Simulation summary

amorphous InGaZnO4 cooled from the melt at 270 K/ps, O atom (bonded to 1 Ga and 3 Zn; to 1 Ga and 2 Zn without the defect; 3.93 Å from the defect) at an O vacancy holding two H (charge +2; as one H on metal and a hydroxyl; the missing O was bonded to 2 In and 1 Ga; nearest metals Ga at 1.8 Å, In at 2.4 Å, Zn at 2.9 Å, In at 3.0 Å and In at 3.7 Å) / r2SCAN (remark: such values missed their lab check; a learned potential made the glass) / ¹⁷O C_Q -3.07 MHz / quadrupolar asymmetry parameter ηQ 0.12